DFT results

InMnGaF6 in P312, -1.5% biaxial strain in the (0001) plane
functional: PBEsol0
remark: without LO-TO splitting
highest Γ-point phonon frequency: 526 cm⁻¹

BaAuSn in P-6m2
functional: HSE06
remark: without LO-TO splitting
highest Γ-point phonon frequency: 127 cm⁻¹

CuAlTe2 in I-42d
functional: HSE06
remark: without LO-TO splitting
highest Γ-point phonon frequency: 325 cm⁻¹

Sn2Si2CGe3 in Amm2, at 2 gigapascals
functional: PBEsol
remark: without LO-TO splitting
highest Γ-point phonon frequency: 519 cm⁻¹

BaSiO3 in R-3m, uniaxially strained by -4.5% along [1-100], zero transverse strain
functional: r2SCAN+D4
remark: without LO-TO splitting
highest Γ-point phonon frequency: 839 cm⁻¹

LaPdGa2Si in Imm2
functional: HSE06
remark: without LO-TO splitting
highest Γ-point phonon frequency: 328 cm⁻¹

InGa3N3Sb in Pm
functional: PBEsol
remark: without LO-TO splitting
highest Γ-point phonon frequency: 682 cm⁻¹

Sc3Zr2TiCo6 in Cmmm, +1.2% biaxial strain in the (001) plane
functional: PBEsol
remark: without LO-TO splitting
highest Γ-point phonon frequency: 293 cm⁻¹

BAsO4 in F-43m, fixed BNbO4 cell
functional: PBEsol
remark: without LO-TO splitting
highest Γ-point phonon frequency: 902 cm⁻¹

BaB2ZrO6 in R-3
functional: r2SCAN
remark: without LO-TO splitting
highest Γ-point phonon frequency: 1254 cm⁻¹

AgSn2Te3 in Immm
functional: PBEsol
remark: without LO-TO splitting
highest Γ-point phonon frequency: 122 cm⁻¹

CuY2ScN in P4/mmm
functional: PET-OMAD-S (machine-learned potential)
remark: without LO-TO splitting
highest Γ-point phonon frequency: 491 cm⁻¹

YGaF6 in Fm-3m, -1% (001) biaxial strain
functional: r2SCAN
remark: without LO-TO splitting
highest Γ-point phonon frequency: 675 cm⁻¹

LaNi3Cu2 in P6/mmm, +1.2% (0001) biaxial strain
functional: HSE06
remark: without LO-TO splitting
highest Γ-point phonon frequency: 282 cm⁻¹

Au2Al2SSe3 in C2
functional: LDA
remark: without LO-TO splitting
highest Γ-point phonon frequency: 411 cm⁻¹

CaZr2Pt2 in I4/mmm
functional: PBEsol
remark: without LO-TO splitting
highest Γ-point phonon frequency: 232 cm⁻¹

D03 Fe3Si, uniaxially strained by -2.4% along [001], zero transverse strain
functional: HSE06
remark: doubtful; without LO-TO splitting
highest Γ-point phonon frequency: 326 cm⁻¹

WAlO4 in C2/m
functional: PBEsol
remark: without LO-TO splitting
highest Γ-point phonon frequency: 874 cm⁻¹

Ag2AuTlTiTe4 in P-42m
functional: HSE06
remark: without LO-TO splitting
highest Γ-point phonon frequency: 270 cm⁻¹

CuCd2GaSe4 in I-42m
functional: r2SCAN
remark: without LO-TO splitting
highest Γ-point phonon frequency: 229 cm⁻¹

Pb3SnO6 in R-3, at 3 gigapascals
functional: PBEsol0
remark: without LO-TO splitting
highest Γ-point phonon frequency: 746 cm⁻¹

SrCuGa2Sn in Imm2
functional: PBEsol
remark: without LO-TO splitting
highest Γ-point phonon frequency: 219 cm⁻¹

Na2TlNbO4 in I-42m, ε_biax = -3% in the (001) plane, all other strains zero
functional: GAM
remark: without LO-TO splitting
highest Γ-point phonon frequency: 784 cm⁻¹

CdI2-type NiO2, under uniaxial strain of -1.6% in the [1-100] direction
functional: HSE06+D3
remark: without LO-TO splitting
highest Γ-point phonon frequency: 718 cm⁻¹